Simulation summary

MVS predicts that Ga2AlN2Sb (P63mc) (remark: doubtful) has an electronic density of states near the Fermi level (within about 0.4 eV) of 0.160 states/eV per atom.

PBEsol gives MgCuMo₂O₈ (P2) an electronic density of states near the Fermi level (within about 0.4 eV) of 0.227 states/eV per atom, a degree of spin polarisation around EF of -73.52 % and a largest local magnetic moment (spin contribution) of 0.599 Bohr magnetons.

PBEsol gives Ti₃Mn₈Al (P3m1) an electronic density of states near the Fermi level (within about 0.4 eV) of 1.142 states/eV per atom.

PBEsol gives FePt₅ (Cmmm) (spin-polarized, FM) an electronic density of states near the Fermi level (within about 0.4 eV) of 1.005 states/eV per atom, a degree of spin polarisation around EF of -20.53 % and a largest local magnetic moment (spin contribution) of 3.193 Bohr magnetons.

rev-vdW-DF2 gives Hf₃WS₆Se₂ (C2/m) an electronic density of states near the Fermi level (within about 0.4 eV) of 0.361 states/eV per atom.

PBEsol gives Mg₅ZrTa₃ (C2/c) an electronic density of states near the Fermi level (within about 0.4 eV) of 0.602 states/eV per atom and a ΔE vs. Imm2 order of -0.175 meV/atom.

PBEsol gives RuNi₂Pt₂Pd (I4̄m2) an electronic density of states near the Fermi level (within about 0.4 eV) of 1.486 states/eV per atom, a degree of spin polarisation around EF of -8.55 % and a largest local magnetic moment (spin contribution) of 0.316 Bohr magnetons.

r2SCAN predicts that Ba₃Ce₄O₉ (R3) has an electronic density of states near the Fermi level (within about 0.4 eV) of 0.417 states/eV per atom, a degree of spin polarisation around EF of 96.23 % and a largest local magnetic moment (spin contribution) of 0.939 Bohr magnetons.

LDA predicts that AlBNP (P3m1) has an electronic density of states near the Fermi level (within about 0.4 eV) of 0.133 states/eV per atom.

SCAN+rVV10 gives WNi₂Si₃ (Pmc2₁) an electronic density of states near the Fermi level (within about 0.4 eV) of 0.232 states/eV per atom.

OFR2 gives MnRh₂SeO₈ (P2/m) an electronic density of states near the Fermi level (within about 0.4 eV) of 0.410 states/eV per atom, a degree of spin polarisation around EF of 6.81 % and a largest local magnetic moment (spin contribution) of 2.442 Bohr magnetons.

LDA predicts that Ba₂Ru₃O₈ (C2/m) (-1.2% equibiaxial strain in (001)) has an electronic density of states near the Fermi level (within about 0.4 eV) of 0.661 states/eV per atom.